{"compound": "a free-standing (111) film of 2 cation layers cut from polar orthorhombic (Pca21) Hf0.5Zr0.5O2", "system": "polar axis c, Hf and Zr in alternate planes, with 4 H2O taken up on each face per 45 Å² cell", "method": "r2SCAN+rVV10", "remark": "the same calculation in HSE06 missed its lab check; some molecules are loosely bound and turn easily; sensitive to the arrangement of H; the k-mesh can miss a band edge", "ionisation energy from the bulk band edge (polarisation's positive face) [eV]": 5.72, "bulk-referenced ionization potential of the negatively polarized surface [eV]": 6.03}
{"compound": "slab model of the orthorhombic Pca21 ZrO2 (110) surface (free-standing, 8 cation layers)", "system": "polarization along c, HF adsorbed on both sides, 3 per side per 37 Å² surface cell", "method": "one-shot HSE06 on r2SCAN+rVV10 orbitals and geometries", "remark": "not checked against measurements; sensitive to the arrangement of H; the k-mesh can miss a band edge", "two-surface average ionization energy (IE) [eV]": 8.65, "electron affinity averaged over both surfaces [eV]": 2.90, "calculated bandgap energy (counting any surface states) [eV]": 5.75}
{"compound": "a free-standing (111) film of 2 cation layers cut from monoclinic (P21/c) HfO2", "system": "bare", "method": "r2SCAN+rVV10", "remark": "not checked against measurements; the k-mesh can miss a band edge", "two-surface average ionization energy (IE) [eV]": 7.18, "electron affinity averaged over both surfaces [eV]": 2.49, "calculated bandgap energy (counting any surface states) [eV]": 4.69}
{"compound": "a free-standing (110) film of 18 cation layers cut from anatase (I41/amd) TiO2", "system": "bare", "method": "one-shot HSE06 on r2SCAN+rVV10 orbitals and geometries", "remark": "not checked against measurements; the k-mesh can miss a band edge", "two-surface average ionization energy (IE) [eV]": 7.96}
{"compound": "freestanding (0001)-oriented film of wurtzite AlN (P63mc, 6 cation layers thick)", "system": "2×2 in-plane cell, positive termination decorated with Cl⁻ and negative termination with H⁺, 3 of each per 33 Å²", "method": "one-shot HSE06 on r2SCAN+rVV10 orbitals and geometries", "remark": "not checked against measurements; sensitive to the arrangement of H; the k-mesh can miss a band edge", "ionization potential E_vac − E_VBM at the positively polarized surface [eV]": 8.63, "ionization energy of the negative polar surface [eV]": 4.19, "electron affinity of the positive polar surface [eV]": 5.25, "χ (P⁻ surface) [eV]": 0.81, "calculated bandgap energy (counting any surface states) [eV]": 3.38}
{"compound": "(100)-cut slab of alpha-PbO2-type GeO2 (Pbcn) with 8 cationic layers and vacuum on both sides", "system": "indexed with a = 4.3 Å, b = 5.3 Å, c = 4.8 Å, no adsorbates", "method": "one-shot HSE06 on r2SCAN+rVV10 orbitals and geometries", "remark": "not checked against measurements; the k-mesh can miss a band edge", "two-surface average ionization energy (IE) [eV]": 9.66, "electron affinity averaged over both surfaces [eV]": 6.07, "calculated bandgap energy (counting any surface states) [eV]": 3.58}